Calculated properties

Formula, Symmetry, Case, Theory, Remark, Result, lab value
HfGeO4(001) slab, No. 88, 7.8-Å-thick slab, DFT-PBE, -, E_vac − E_CBM 4.1 eV, -
Zn5V4, No. 139, "point defect In_Zn (8-fold site), In doping level: 6.67%", DFT-PBEsol, -, lattice parameter a 8.768 Å; c-axis lattice parameter 3.181 Å; average of the 8 shortest interatomic distances from the doping site 2.698 Å; volume change per atom 2.118 %, -
MnCaSi(100) slab, No. 129, 9.7-Å-thick slab, DFT (LDA), -, net magnetization 0.6 μB/atom, -
GaInSSe, No. 160, "two-dimensional crystal, 2-layer stack", rSCAN, doubtful, hole conductivity effective mass (directional harmonic mean) 3.517 mₑ, -
TiO2, Fd-3m, -, DFT-PBE, -, lattice parameter a 8.404 Å, -
Al2In3P3Sb2, Cm, -, DFT-PBE, -, atomic volume 28 Å3/atom, -
wurtzite AlN(10-10) slab, No. 186, 10.8-Å-thick slab, DFT-PBEsol, -, ionization potential (IP) 5.7 eV, "AlN (P63mc): ionisation energy 9.5 eV (air-exposed epitaxial film, unchanged after sputter and anneal, synchrotron ARUPS)"
L12 Pt3Zn, Pm-3m, -, PW91, doubtful: it includes the strain energy of another functional's geometry, enthalpy of formation -0.3 eV atom⁻¹, -
WNbS4, No. 6, -, rev-vdW-DF2, -, electronic density of states near the Fermi level (within about 0.2 eV) 0.437 states/eV per atom, -
hexagonal La2O2S(10-11) slab, -, 12.4-Å-thick slab, SevenNet-l3i5+D3(BJ) (machine-learned potential), -, surface energy γ 0.8 J/m², -
Zr3Si3N8, No. 146, -, optB88-vdW, -, theoretical largest spacing between adjacent energy levels near the Fermi level 2.529 eV; theoretical energy separation between the highest filled and lowest empty states 2.529 eV, -
rock-salt SrS, Fm-3m, "(001) surface, 12.1 Å film", DFT (LDA), -, theoretical band gap 2.3 eV, bulk SrS (Fm-3m): band gap 4.1 eV (298 K)
PdPtSi2, No. 11, "point defect In_Si (site 1 of 2), at a (010) biaxial strain of -3% (ordered structure's axes), site fraction 1/16", optB88-vdW, -, electronic density of states near the Fermi level (within about 0.4 eV) 0.222 states/eV per atom, -
AuInTe2, P3m1, "(11-20) surface, 9.3 Å film", DFT-PBE, -, average nearest-neighbour interatomic distance 2.750 Å; distance between the top and bottom atomic planes of the slab 8.007 Å; shortest interatomic contact 2.647 Å, -
MoWSeTe3, No. 12, "two-dimensional crystal, 1L nanosheet", rev-vdW-DF2, doubtful, CBM effective mass 0.49 mₑ, -
Ga2InSc3N6, No. 12, -, MACE-MPA-0 (machine-learned potential), -, bulk modulus K 185 GPa, -